Calculations on a manganese–vacancy defect pair (Mn(Ga)–V(N)) in gallium(III) nitride (GaN) (charge +3, spin 2, about Cs symmetry, nucleus: Ga with 4 N at 1.92 to 1.99 Å, 3.13 Å from the atom with the most spin, mean of 2 alike) with HSE (remark: the isotropic part lacks core polarization) yield a smallest-magnitude principal value of the ⁶⁹Ga hyperfine tensor of 8.48 MHz, a middle principal value of A(⁶⁹Ga) by magnitude of 8.95 MHz and a principal value of A(⁶⁹Ga) with the greatest magnitude of 10.7 MHz.
Calculations on a platinum dopant on a gallium site in monoclinic gallium(III) oxide (charge 0, spin 1/2, on the Ga site with 6 O at a mean 2.00 Å, about C1 symmetry, nucleus: Ga with 6 O at 1.89 to 2.11 Å, 3.1 Å from the atom with the most spin) with HSE (remark: the isotropic part lacks core polarization) yield a smallest-magnitude principal value of the ⁶⁹Ga hyperfine tensor of -21.6 MHz, a middle principal value of A(⁶⁹Ga) by magnitude of -23.0 MHz and a principal value of A(⁶⁹Ga) with the greatest magnitude of -23.8 MHz.
Calculations on a tin–hydrogen defect pair (Sn(Ga)–Hᵢ) in gallium(III) arsenide (GaAs) (charge +1, spin 1/2, about C3v symmetry, nucleus: Ga with 4 As at 2.45 to 2.47 Å, 6.91 Å from the atom with the most spin, mean of 3 alike) with HSE (remark: this charge is never the stable one; the isotropic part lacks core polarization) yield a smallest-magnitude principal value of the ⁶⁹Ga hyperfine tensor of 12.8 MHz, a middle principal value of A(⁶⁹Ga) by magnitude of 13.3 MHz and a principal value of A(⁶⁹Ga) with the greatest magnitude of 14.5 MHz.